DFT results

Calculations on Zr3Zn (Pm-3n) with r²SCAN yield a volumetric mass density of 6.82 g/cc, a decomposition energy (negative if stable) of 37 meV atom⁻¹, a crystal binding energy relative to isolated atoms of 4.76 eV per atom and a DOS at EF of 0.93 per eV per atom.
Calculations on CsLa2AgSe4 (R3m) with r2SCAN+rVV10 yield an E_form of -1.77 eV per atom.
With r2SCANh, we obtain for HfNiGe (F-43m) a volume of 16.3 Å³/atom.
With r²SCAN, we obtain for NaGdCl4 (P-1) a volumetric mass density of 3.47 g/cc, a decomposition energy (negative if stable) of -3 meV atom⁻¹ and a crystal binding energy relative to isolated atoms of 4.15 eV per atom.
With r²SCAN, we obtain for Ta3C2Sb2 (R-3m) an E_form of -0.41 eV per atom.
With DD-r2SCANH with spin-orbit coupling, we obtain for LiY2CuSe4 (R3m) a calculated E_gap of 2.15 eV.
With r2SCAN+rVV10, we obtain for the (112) surface of SrMgCl4 (I41/a) a surface energy σ of 0.38 J/m2.
Calculations on the GeAs2O5(1 0 2) surface (P21) with r²SCAN (remark: perhaps lowered by a distortion) yield a surface energy σ of 0.08 J/m2.